Calculated properties

- Sn3Ge2 in P4/mbm: PET-OMat-S (machine-learned potential) V/N 25 Å³ per atom
- In3Ga2AlP6 in Cm, -1% uniaxial strain along [100]: r2SCAN lattice constant a 13.23 Å, cell length b 4.021 Å, c 11.38 Å, ρ 4.223 g/cm^3, average distance from each atom to its closest neighbor 2.402 Å, minimum first-shell coordination distance d$_{min}$ of Ga 2.343 Å